First-principles data

Calculations on cubic Ti4Fe3RuAl8 (P-43m, no. 215) with vdW-DF2 (remark: doubtful: the gap is so narrow that the bands may be inverted) yield a harmonic mean of the directional hole effective masses of 0.833 m0.
With r2SCAN, we obtain for a neutral boron vacancy (V_B) in orthorhombic In2BPAs2 (Imm2, no. 44) (supercell size: 30 atoms) a mean radial shift ⟨Δr⟩ of the defect's first neighbours (negative if inward) of 0.277 Å and a maximum host-atom displacement of 0.503 Å.
Calculations on a lanthanum substitutional (La_Ti) (14-fold site) in hexagonal Ti (titanium) (P6/mmm, no. 191) (11.1% La doping) with r2SCAN yield a mean density of states in a window of roughly ±0.4 eV centred on EF of 1.257 states/eV per atom.
With rev-vdW-DF2, we obtain for rhombohedral TlInZrBr6 (R3, no. 146) an electron effective mass of 1.60 m0.
With r2SCAN, we obtain for LaPbO (P4/nmm) (remark: doubtful) a mean density of states in a window of roughly ±0.4 eV centred on EF of 0.243 states/eV per atom.
With PBEsol+DMFT, we obtain for monoclinic Ti2ZrMoTe8 (P2/m, no. 10) (remark: not the ground state) a highest long-lived on-site d-electron moment in the paramagnetic (PM) phase of 1.231 μ_B and a largest equal-time local magnetic moment of any d shell of 2.169 μ_B.
Calculations on monoclinic TaNbSnO6 (C2, no. 5) with HSE06 yield a formation energy of -2.51 eV/atom.
Calculations on Fe substituting for Pt in CaPtIn5 (P4/mmm) (1 in 4) with PET-OMat-S (machine-learned potential) yield an energy of substitution of 1.98 eV.